| Crystal | Symmetry | System | Functional | Remark | Result |
|---|---|---|---|---|---|
| BaTiO3/BaZrO3 superlattice (perovskite structure, (110) orientation) | - | 3 and 1 cation planes in turn, stress-free, space group Pmm2, pseudocubic axes a ≤ b | DFT (LDA) | not checked against measurements | average polar shift of Ti in the a direction 0.000 Å; mean Ti polar displacement along the b axis 0.000 Å; site-averaged Ti polar displacement δ_c 0.173 Å |
| Gd-doped m-Hf0.75Zr0.25O2 (P21/c), 12.5 cat% Gd, with 3.12% compensating O vacancies | - | cell and ions relaxed to zero stress, single Hf21Zr7Gd4O62 SQS cell | DFT (LDA) | not checked against measurements | mean high-frequency relative permittivity 4.94 |
| α-quartz silica | P3221 | gallium replacing silicon adjacent to sulfur replacing oxygen (GaSi–SO), charge 0, spin 1/2, about C1 symmetry, nucleus: S with 1 Si at 2.12 Å and 1 Ga at 2.34 Å, part of the defect and with the most spin | DD-PBE0 on HSE06 geometries | - | e²Qq/h of ³³S -38.7 MHz; atomic spin population (Voronoi partitioning) 0.875 electrons |
| MgO | Fm-3m | B on Mg's site next to Ti on Mg's site, in its lowest form at each charge | DFT-HSE06 | not checked against measurements | relaxation volume in charge state +1 with the Fermi level at the valence band maximum 6.8 Å3; defect relaxation volume in charge state +1 at E_F = E_CBM 17.1 Å3 |
| isolated Rh adatom at the A step of stepped Hf(0001) (square microfacet) | - | - | transition-state theory on RPBE with PBEsol's prefactor | the same calculation in r2SCAN+rVV10 missed its lab check on barriers; the slab's magnetism may be an artefact | hop-over (roll-over) step-descent rate per path at 25 °C 9.5e-06 s⁻¹; hop-over (roll-over) step-descent rate per path at 100 °C 0.030 s⁻¹; hop-over (roll-over) step-descent rate per path at 250 °C 300 s⁻¹; hop-over (roll-over) step-descent rate per path at 400 °C 49000 s⁻¹ |
| bare tetragonal SrTiO3(001), TiO2-ended | - | ordered monolayer of the phosphonic acid C10H6F17O3P (R-PO(OH)2 → RPO3H* + H*, R = 1H,1H,2H,2H-perfluorodecyl, H* on a surface anion), molecular coverage 2.2 nm⁻², 2 per periodic cell | rev-vdW-DF2 | not checked against measurements | energy of reaction per attached molecule starting from the unfunctionalised substrate and the gas (negative if downhill) -3.57 eV; SAM formation energy per area vs the unfunctionalized surface and gas-phase precursor (favorable when negative) -7.9 eV/nm² |
| amorphous InGaZnO4 quenched at 270 K/ps | - | O atom (neighbours Ga at 1.85 Å (which has 4 O), Ga at 1.89 Å (4 O), In at 2.09 Å (5 O)), sample 6, generated by quenching, no defect introduced, smeared by 1 eV, energy axis anchored to the peak position measured for ZnO | r²SCAN with half a core hole | not checked against measurements; a learned potential made the glass | O K-edge XANES peak height (absolute cross section, peak 1 of 4) 1.28 Mb; O K-edge XANES peak height (absolute cross section, 2nd of 4 peaks) 0.84 Mb; O K-edge absorption cross section at the 3rd of 4 peaks 0.58 Mb; O K-edge NEXAFS peak height (absolute cross section, 4th of 4 peaks) 0.60 Mb |
| MgZnSe2 | P-4m2 | fluorine in an interstitial position (F_i), alloy with ordered site occupancies | DFT-HSE06 | a lower state may be missing; this method missed its lab check | most positive stable charge state 1 e; lowest value of q among the stable charge states -1 e |
| the aqueous cleavage of the Si-Si bond of Si(SiH3)(OH)2-SiH3 (a cluster model of silicon) by HF | - | 6 further explicit waters, etchant at 1 mol/L, associative path | ωB97M-V/C-PCM//B3LYP-D4 | this method missed its lab check; in ωB97M-V/SMD it lies below a neighboring minimum, so is no barrier from that side | Gibbs free energy change at 25 °C from the isolated reactants to the third transition state (transfer of hydrogen) 56.8 kJ mol⁻¹ |
| reaction Rh(acac)(cod)* + O* → Rh(cyclo[CCH2CH2CHCHCH2CH2CH])(acac)* + OH* on Rh(211) precovered with 7.9 O per nm² | - | 1.78 nm² cell, acac: acetylacetonate, cod: 1,5-cyclooctadiene | RPBE//rev-vdW-DF2 | the surface itself rearranges; the layer rearranges into a higher form than its reference, and a lower one may exist; the barrier may be too high, as the path starts above the reactants' lowest state | energy barrier measured from the isolated adsorbed reactants 3.47 eV |
| fluorinated wurtzite ZnO(10-10) (11.9 F nm⁻²) | - | etch step *ZnF2 + HCl(g) → *ZnF2-Cl + H (on 1 O), where Cl is shared with Zn (HCl splitting its H-Cl bond), lateral cell size: 1.34 nm² | r²SCAN+rVV10 | not checked against measurements; no saddle was found; the barrier from the intact adsorbed state is unknown; the surface is metastable, as it has a lower form | reaction barrier relative to the initial structure of the pathway 0.00 eV |
| a-Ga-Zn-O (cation ratio Ga:Zn = 1:5) | - | Zn atom (bonded to 3 O; to 5 O without the defect; 3.62 Å from the defect) at an O vacancy (charge +2; the missing O was bonded to 2 Ga and 1 Zn; nearest metals Zn at 2.3 Å, Ga at 2.9 Å, Ga at 2.9 Å, Zn at 3.0 Å and Zn at 3.2 Å) | HSE06 on r²SCAN geometries | such values missed their lab check; a learned potential made the glass; includes a lasting rearrangement of the glass; the sign means little, as η is near 1 | ⁶⁷Zn quadrupole coupling C_Q (eQV_zz/h) -50.6 MHz |
| scandium at the coincidence-lattice interface of copper (111) with the nitrogen-terminated (111) face of TiN | - | substituting on the most open Cu site, one solute atom per 0.66 nm², matched at 4:3 surface cells, rotated by 30°, TiN strained by -2.4% and -2.4% | DFT-r2SCAN | not checked against measurements; an idealized interface, with no sites tried inside the TiN; the two sides sheared, so it depends on the coverage | E_seg relative to a substitutional site in bulk Cu (negative if bound) 0.01 eV |
| HfSiO4 | I41/amd | Si on Hf's site next to Si on Hf's site, charge 0, atom: O with 2 Si at 1.64 to 1.69 Å, 1.7 Å from the defect | DFT-r2SCAN | - | ground-state Bader charge of O -1.60 e; defect-induced change in the Bader charge on oxygen -0.12 e |
| MgZnO2 | Pmc21 | chromium replacing zinc (CrZn), alloy with ordered site occupancies | r²SCAN with HSE06 band edges | less sure for a partly filled d or f shell; the host's gap may be too narrow; this method missed its lab check | charge-state transition level (0/+1) referenced to the VBM 3.54 eV; charge-state transition level (0/+1) under the CBM 0.32 eV |
| Ga7AlAs8 | F-43m | potassium replacing aluminum (KAl), alloy with ordered site occupancies | DFT-r2SCAN | - | number of singly occupied orbitals in the 0 charge state 0.0; number of singly occupied orbitals in the -1 charge state 1; number of singly occupied orbitals in the -2 charge state 0.0 |